Simulation summary

formula & system & theory & remark & interlayer E$_{bind}$ [meV/Å^2] & sliding energy barrier [meV per unit cell] & energy barrier per unit area for interlayer sliding [meV/Å^2] & theoretical shear strength for interlayer slip [MPa] \\
\hline
parallel-stacked bilayer MoS$_{2}$ along the AbA BcB → AbA CaC sliding path & at +1% biaxial strain, sites lettered from the bottom, anions in capitals & optB86b-vdW & not checked against measurements; sensitive to the choice of valence shells & 24.90 & 16.07 & 1.821 & 500 \\